Simulation summary

Crystal & Symmetry & System & Method & Remark & Result & observed \\
\hline
ordered Cd$_{0.5}$Zn$_{0.5}$Br$_2$ & C2/m, No. 12 & nanosheet, 2-layer & PBE+D3 & - & ionization potential 7.20 eV & - \\
ordered W$_{0.4}$Mo$_{0.6}$ & C2/m, No. 12 & (1 0 0) surface, film 6.5 angstroms in thickness & PET-OMAD-S (machine-learned potential) & - & specific surface energy 3.30 J/m² & - \\
tetragonal WO3 & P4/ncc & (100) surface, 10.5 Å film & DFT (LDA) & doubtful: it includes the strain energy of another functional's geometry & specific surface energy 1.18 J/m² & - \\
AlInSc$_4$N$_6$ & Cm, No. 8 & point defect Cd$_{Sc}$ (site 4 of 4), 25% Cd substitution & DFT (LDA) & - & calculated widest gap in the density of states around E$_F$ 1.719 eV; calculated energy gap between occupied and unoccupied states 0.000 eV & - \\
SnGe2SeTe2 & P3m1 & neutral Sn vacancy, 24-atom cell, from the pure elements & DFT (LDA) & doubtful & E$_f$ 1.15 eV & - \\
In5NAs4 & R3m & (11-20) surface, 6.3 Å film & DFT-PBE & - & ionization potential 4.87 eV & - \\
Cu$_2$Na$_2$TeO$_6$ & C2/m, No. 12 & point defect V$_{Na}$ (q = 0), 33-atom supercell & DFT-r2SCAN & - & total magnetic moment per cell 1 μ_B; maximum local spin moment 0.677 μ_B & - \\
Cu$_2$SrAs$_2$ & I4/mmm, No. 139 & point defect Li$_{Cu}$, substituted fraction x = 1/10 & DFT-PBEsol & - & DOS within ~0.4 eV of E$_F$ 0.346 states/eV per atom & - \\
Sn3Ge5 & P-43m & - & DFT-PBEsol & - & a-axis length 6.005 Å & - \\
In3GaN4 & P3m1 & - & BLYP & - & mean atomic volume 15.6 Å3/atom & - \\
Cd$_4$MgS$_4$Te & I$\bar{4}$m2, No. 119 & (1 0 0) surface, film 6.4 angstroms in thickness & DFT-PBE & - & electron affinity χ 4.04 eV & - \\
Li$_2$SiO$_3$ & Cmc2$_1$, No. 36 & (1 1 0) surface, film 4.7 angstroms in thickness & DFT-r2SCAN & - & ionization potential 5.90 eV & - \\
Nb2As3P & C2/m & (100) surface, 4.6 Å film & MACE-MPA-0 (machine-learned potential) & - & specific surface energy 0.94 J/m² & - \\
Pb$_2$SnCa & P4/mmm, No. 123 & point defect Sr$_{Ca}$, 25% Sr substitution & DFT-r2SCAN & - & DOS within ~0.4 eV of E$_F$ 0.399 states/eV per atom & - \\
H$_2$NiO$_2$ & P$\bar{3}$m1, No. 164 & nanosheet, 1L nanosheet & LDA+U & - & electron affinity χ 1.53 eV & - \\
WMoS4 & P-6m2 & under -3% of biaxial strain in the (0001) plane & PBE+D3(BJ) & - & a-axis length 3.056 Å; lattice parameter c 12.22 Å & - \\
NbV$_2$N$_3$ & P$\bar{6}$m2, No. 187 & point defect v$_{N}$ (q = 0) (next to 3 Nb and 3 V), 24-atom supercell, elemental reference states & MACE-MPA-0 (machine-learned potential) & - & E$_f$ 2.36 eV & - \\
2H-SnS$_2$ & P$\bar{3}$m1, No. 164 & nanosheet, 3-layer & DFT-HSE06 & - & calculated band gap 2.30 eV & SnS2 (P-3m1): band gap 2.27 eV (monolayer) \\
Sn4S4SeTe3 & Cm & neutral Se-on-Sn antisite (next to 4 S, 1 Se and 1 Te), 24-atom cell & DFT-PBEsol & - & average outward displacement of the defect's nearest neighbors -0.046 Å; maximum host-atom displacement 0.097 Å & - \\
geikielite (MgTiO3) & R-3 & - & DFT-PBE & - & calculated band gap 3.54 eV & band gap 3.7 eV (geikielite) \\
zinc-blende AlP & F$\bar{4}$3m, No. 216 & point defect V$_{P}$ (q = 0), 32-site supercell, μ_P at the P-rich limit & DFT (LDA) & doubtful: it includes the strain energy of another functional's geometry & E$_f$ 4.72 eV & - \\
Sn$_2$HgAu$_9$ & C2, No. 5 & (1 0 0) surface, film 13.2 angstroms in thickness & RPBE+D3 & doubtful: it includes the strain energy of another functional's geometry & specific surface energy 1.19 J/m² & - \\
Hf$_3$Sb$_2$S$_3$ & P$\bar{6}$2m, No. 189 & (10$\bar{1}$0) surface, film 18.7 angstroms in thickness & vdW-DF-cx & - & WF 4.25 eV & - \\
Ta$_2$TiHfO$_8$ & I4/mmm, No. 139 & - & DFT-PBE & - & maximum local spin moment 0.812 μ_B & - \\
tetragonal HgCu$_2$I$_4$ & - & (1 0 1) surface, film 16.2 angstroms in thickness & DFT (LDA) & - & electron affinity χ 4.06 eV & - \\
In2SeS & P63mc & sheet, 3 layers & HSE06@PBE & doubtful & electron affinity χ 4.79 eV & - \\
WSiC$_2$ & P3m1, No. 156 & (11$\bar{2}$0) surface, film 7.7 angstroms in thickness & DFT (LDA) & - & WF 4.78 eV & - \\
SnAg$_2$BaS$_4$ & I222, No. 23 & (0 1 0) surface, film 3.6 angstroms in thickness & r²SCAN+rVV10 & - & ionization potential 6.04 eV & - \\
Ga$_4$In$_2$PAs$_5$ & Pm, No. 6 & point defect Ti$_{In}$ (next to 2 As and 2 P), substituted fraction x = 1/4 & MACE-MPA-0 (machine-learned potential) & - & energy of substitution 0.06 eV & - \\
TiHfSe$_2$Te$_2$ & Pm, No. 6 & nanosheet, 2-layer & r²SCAN+rVV10 & - & DOS within ~0.2 eV of E$_F$ 0.283 states/eV per atom & - \\
ordered SnS$_{0.5}$Se$_{1.5}$ & P2/m, No. 10 & point defect P$_{S}$, substituted fraction x = 1/4 & r²SCAN+D3(BJ) & - & energy of substitution 2.18 eV & - \\
Ga$_4$In$_2$Se$_3$S$_3$ & Cm, No. 8 & nanosheet, 1L nanosheet & PBE+D3(BJ) & - & E$_{form}$ -0.54 eV per atom & - \\